Within DFT-r2SCAN, a Zn atom (bonded to 3 O; to 4 O without the defect; 2.49 Å from the defect) at an O vacancy (charge 0; the missing O was bonded to 3 In and 1 Zn; nearest metals In at 1.9 Å, In at 2.2 Å, Zn at 2.5 Å, In at 2.6 Å and Ga at 3.2 Å) in amorphous 4:1:1 indium-gallium-zinc oxide (remark: not checked against measurements; a learned potential made the glass; with the core hole its sign may differ) is found to have an initial-state zinc 1s core-electron binding energy minus its mean value in the film without defects of 0.66 eV and an initial-state zinc 1s core-electron binding energy minus that of the same atom without the defect of 0.97 eV.

A Zn atom (bonded to 4 O; 2.77 Å from the defect) at an O vacancy (charge 0; the missing O was bonded to 1 Ga and 2 Zn; nearest metals Zn at 1.6 Å, Zn at 1.6 Å, Ga at 2.4 Å, Zn at 2.7 Å and Zn at 2.8 Å) in amorphous Ga-Zn oxide (Ga:Zn = 1:5) was studied in DFT-r2SCAN (remark: not checked against measurements; a learned potential made the glass; with the core hole its sign may differ), where its initial-state zinc 1s core-electron binding energy minus its mean value in the film without defects equals 0.03 eV and its initial-state zinc 1s core-electron binding energy minus that of the same atom without the defect equals 0.12 eV.

A Zn atom (bonded to 4 O; 3.03 Å from the defect) at an O vacancy holding two H (charge +2; as one H on metal and a hydroxyl; the missing O was bonded to 3 Ga; nearest metals Ga at 1.9 Å, Ga at 2.0 Å, Ga at 2.1 Å, Zn at 3.0 Å and Ga at 3.1 Å) in non-crystalline Ga-Zn oxide of metal composition Ga:Zn = 5:1 was studied in DFT-r2SCAN (remark: not checked against measurements; a learned potential made the glass; without the cell's charged background, about 0.2 eV higher per unit of positive charge; with the core hole its sign may differ), where its initial-state zinc 1s core-electron binding energy minus its mean value in the film without defects equals 0.11 eV and its initial-state zinc 1s core-electron binding energy minus that of the same atom without the defect equals 0.04 eV.

A Zn atom (bonded to 4 O; 2.41 Å from the defect) at interstitial H (charge -1; as H on metal; nearest metals Zn at 1.6 Å, In at 1.9 Å, Zn at 2.4 Å, Zn at 3.1 Å and Zn at 3.4 Å) in non-crystalline In-Zn oxide of metal composition In:Zn = 1:3 was studied in DFT-r2SCAN (remark: not checked against measurements; a learned potential made the glass; usually not the lowest form at this charge; without the cell's charged background, about 0.2 eV higher per unit of positive charge; with the core hole its sign may differ), where its initial-state zinc 1s core-electron binding energy minus its mean value in the film without defects equals 0.03 eV and its initial-state zinc 1s core-electron binding energy minus that of the same atom without the defect equals 0.13 eV.

Within DFT-r2SCAN, a Zn atom (bonded to 4 O; 3.49 Å from the defect) at interstitial H (charge -1; as a hydroxyl; nearest metals In at 2.6 Å, In at 2.8 Å, In at 2.8 Å, In at 2.8 Å and In at 3.2 Å) in amorphous In-Zn oxide (In:Zn = 2:1) (remark: not checked against measurements; a learned potential made the glass; it may ionize in a larger cell; metals trap two of the electrons, and in HSE06 such forms are almost never as stable as charge +1; includes a lasting rearrangement of the glass; without the cell's charged background, about 0.2 eV higher per unit of positive charge; with the core hole its sign may differ) is found to have an initial-state zinc 1s core-electron binding energy minus its mean value in the film without defects of 0.11 eV and an initial-state zinc 1s core-electron binding energy minus that of the same atom without the defect of 0.33 eV.

Within DFT-r2SCAN, a Zn atom (bonded to 4 O; 3.11 Å from the defect) at interstitial H (charge -1; as H on metal; nearest metals In at 1.9 Å, In at 2.0 Å, Zn at 2.8 Å, In at 2.9 Å and Zn at 3.1 Å) in non-crystalline In-Zn oxide of metal composition In:Zn = 1:2 (remark: not checked against measurements; a learned potential made the glass; usually not the lowest form at this charge; without the cell's charged background, about 0.2 eV higher per unit of positive charge; with the core hole its sign may differ) is found to have an initial-state zinc 1s core-electron binding energy minus its mean value in the film without defects of -0.15 eV and an initial-state zinc 1s core-electron binding energy minus that of the same atom without the defect of 0.05 eV.

A Zn atom (bonded to 4 O; 3.94 Å from the defect) at interstitial H (charge -1; as H on metal; nearest metals Ga at 1.6 Å, In at 2.2 Å, Zn at 2.6 Å, Zn at 2.7 Å and Ga at 3.6 Å) in amorphous 1:1:2 indium-gallium-zinc oxide was studied in DFT-r2SCAN (remark: not checked against measurements; a learned potential made the glass; usually not the lowest form at this charge; includes a lasting rearrangement of the glass; without the cell's charged background, about 0.2 eV higher per unit of positive charge; with the core hole its sign may differ), where its initial-state zinc 1s core-electron binding energy minus its mean value in the film without defects equals -0.21 eV and its initial-state zinc 1s core-electron binding energy minus that of the same atom without the defect equals -0.10 eV.

Within DFT-r2SCAN, a Zn atom (bonded to 4 O; 2.29 Å from the defect) at an O vacancy (charge 0; the missing O was bonded to 2 In and 2 Zn; nearest metals Zn at 1.7 Å, In at 1.8 Å, In at 2.1 Å, Zn at 2.3 Å and Zn at 3.0 Å) in non-crystalline In-Zn oxide of metal composition In:Zn = 1:1 (remark: not checked against measurements; a learned potential made the glass; with the core hole its sign may differ) is found to have an initial-state zinc 1s core-electron binding energy minus its mean value in the film without defects of 0.58 eV and an initial-state zinc 1s core-electron binding energy minus that of the same atom without the defect of 0.18 eV.

A Zn atom (bonded to 4 O; 3.64 Å from the defect) at an O vacancy with one H 2.5 Å away (charge -1; as H on metal; the missing O was bonded to 2 In and 2 Zn; the metals nearest to the vacant site are In at 1.6 Å, In at 1.9 Å, In at 2.5 Å, Zn at 2.5 Å and Zn at 2.8 Å) in amorphous 5:1:6 indium-gallium-zinc oxide was studied in DFT-r2SCAN (remark: not checked against measurements; a learned potential made the glass; it may ionize in a larger cell; metals trap two of the electrons, and in HSE06 such forms are almost never as stable as charge +1; includes a lasting rearrangement of the glass; without the cell's charged background, about 0.2 eV higher per unit of positive charge; with the core hole its sign may differ), where its initial-state zinc 1s core-electron binding energy minus its mean value in the film without defects equals 0.13 eV and its initial-state zinc 1s core-electron binding energy minus that of the same atom without the defect equals 0.13 eV.

Within DFT-r2SCAN, a Zn atom (bonded to 4 O; 3.40 Å from the defect) at an O vacancy holding one H (charge +1; as H on metal; the missing O was bonded to 1 Ga and 2 Zn; nearest metals Ga at 1.7 Å, Zn at 1.9 Å, Zn at 3.3 Å, Zn at 3.3 Å and Ga at 3.3 Å) in non-crystalline Ga-Zn oxide of metal composition Ga:Zn = 1:2 (remark: not checked against measurements; a learned potential made the glass; without the cell's charged background, about 0.2 eV higher per unit of positive charge; with the core hole its sign may differ) is found to have an initial-state zinc 1s core-electron binding energy minus its mean value in the film without defects of -0.02 eV and an initial-state zinc 1s core-electron binding energy minus that of the same atom without the defect of 0.01 eV.

A Zn atom (bonded to 4 O; 3.55 Å from the defect) at an O vacancy (charge +2; the missing O was bonded to 4 Zn; nearest metals Zn at 1.8 Å, Zn at 2.1 Å, Zn at 2.4 Å, Zn at 2.5 Å and Ga at 3.0 Å) in non-crystalline Ga-Zn oxide of metal composition Ga:Zn = 1:1 was studied in DFT-r2SCAN (remark: not checked against measurements; a learned potential made the glass; without the cell's charged background, about 0.2 eV higher per unit of positive charge; with the core hole its sign may differ), where its initial-state zinc 1s core-electron binding energy minus its mean value in the film without defects equals -0.06 eV and its initial-state zinc 1s core-electron binding energy minus that of the same atom without the defect equals -0.05 eV.

A Zn atom (bonded to 4 O; 3.60 Å from the defect) at an O vacancy holding one H (charge -1; as H on metal; the missing O was bonded to 4 Zn; nearest metals Zn at 1.6 Å, Zn at 1.8 Å, Zn at 1.8 Å, Zn at 2.3 Å and Zn at 3.1 Å) in amorphous 1:3:6 indium-gallium-zinc oxide was studied in DFT-r2SCAN (remark: not checked against measurements; a learned potential made the glass; metals trap two of the electrons, and in HSE06 such forms are almost never as stable as charge +1; without the cell's charged background, about 0.2 eV higher per unit of positive charge; with the core hole its sign may differ), where its initial-state zinc 1s core-electron binding energy minus its mean value in the film without defects equals -0.07 eV and its initial-state zinc 1s core-electron binding energy minus that of the same atom without the defect equals -0.07 eV.

A Zn atom (bonded to 4 O and 1 H; to 5 O without the defect; 1.90 Å from the defect) at an O vacancy holding one H (charge +1; as H on metal; the missing O was bonded to 2 In and 2 Zn; nearest metals In at 1.9 Å, Zn at 2.0 Å, Zn at 2.2 Å, In at 3.0 Å and Ga at 3.0 Å) in amorphous In-Ga-Zn oxide (In:Ga:Zn = 1:1:4) was studied in DFT-r2SCAN (remark: not checked against measurements; a learned potential made the glass; without the cell's charged background, about 0.2 eV higher per unit of positive charge; with the core hole its sign may differ), where its initial-state zinc 1s core-electron binding energy minus its mean value in the film without defects equals 0.79 eV and its initial-state zinc 1s core-electron binding energy minus that of the same atom without the defect equals 0.61 eV.

A Zn atom (bonded to 4 O; 3.77 Å from the defect) at interstitial H (charge -1; as a hydroxyl; nearest metals Zn at 2.4 Å, In at 2.7 Å, In at 2.8 Å, In at 2.8 Å and Ga at 3.4 Å) in amorphous 4:2:3 indium-gallium-zinc oxide was studied in DFT-r2SCAN (remark: not checked against measurements; a learned potential made the glass; it may ionize in a larger cell; metals trap two of the electrons, and in HSE06 such forms are almost never as stable as charge +1; includes a lasting rearrangement of the glass; without the cell's charged background, about 0.2 eV higher per unit of positive charge; with the core hole its sign may differ), where its initial-state zinc 1s core-electron binding energy minus its mean value in the film without defects equals 0.36 eV and its initial-state zinc 1s core-electron binding energy minus that of the same atom without the defect equals 0.09 eV.

Within DFT-r2SCAN, a Zn atom (bonded to 5 O; to 4 O without the defect; 2.81 Å from the defect) at interstitial H (charge -1; as H on metal; nearest metals Ga at 1.6 Å, Ga at 2.7 Å, Zn at 2.8 Å, Zn at 3.0 Å and Ga at 3.0 Å) in non-crystalline Ga-Zn oxide of metal composition Ga:Zn = 2:1 (remark: not checked against measurements; a learned potential made the glass; usually not the lowest form at this charge; includes a lasting rearrangement of the glass; without the cell's charged background, about 0.2 eV higher per unit of positive charge; with the core hole its sign may differ) is found to have an initial-state zinc 1s core-electron binding energy minus its mean value in the film without defects of 0.14 eV and an initial-state zinc 1s core-electron binding energy minus that of the same atom without the defect of -0.40 eV.

A Zn atom (bonded to 5 O; 3.98 Å from the defect) at an O vacancy holding one H (charge +1; as H on metal; the missing O was bonded to 4 Zn; nearest metals Zn at 1.9 Å, Zn at 1.9 Å, Zn at 2.1 Å, Zn at 2.6 Å and Zn at 3.2 Å) in amorphous In-Zn oxide (In:Zn = 1:5) was studied in DFT-r2SCAN (remark: not checked against measurements; a learned potential made the glass; without the cell's charged background, about 0.2 eV higher per unit of positive charge; with the core hole its sign may differ), where its initial-state zinc 1s core-electron binding energy minus its mean value in the film without defects equals -0.38 eV and its initial-state zinc 1s core-electron binding energy minus that of the same atom without the defect equals 0.12 eV.